[HSE06 hybrid DFT] alpha-niobium dioxide (space group I41/a, #88), titanium in an interstitial position (Ti_{i}) (remark: this charge state isn't settled): nearest-neighbour distance dNN of Ti (neighbour: O), charge +5 = 2.04 Å, nearest-neighbour distance dNN of Ti (neighbour: O), charge +1 = 1.99 Å, nearest-neighbour distance dNN of Ti (neighbour: O), charge 0 = 2.06 Å
[r2SCAN meta-GGA] ordered Hf0.5Zr0.5O2 (space group P21, #4), titanium substituting for hafnium (Ti_{Hf}), an ordered alloy (remark: this charge state isn't settled): nearest-neighbour distance dNN of Ti (neighbour: O), charge -4 = 2.11 Å, off-centre displacement of the Ti atom at charge -4 = 0.59 Å